Calculated properties

HfZrSe4 in C2/m, #12, 2D sheet, 1-layer | LDA (remark: doubtful: it includes the strain energy of another functional's geometry) | E_f -1.27 eV atom⁻¹